| compound | system | theory | remark | segregation energy from its most stable form, off the lattice sites beside an empty Si site, in bulk TiSi2 (negative if bound) (most stable site) [eV] |
|---|---|---|---|---|
| C54 TiSi₂ with C substituted on Si sites at the (011) twin boundary | one solute atom per 1.13 nm², with a the shortest axis and c the longest | DFT (r2SCAN) | not checked against measurements | -0.54 |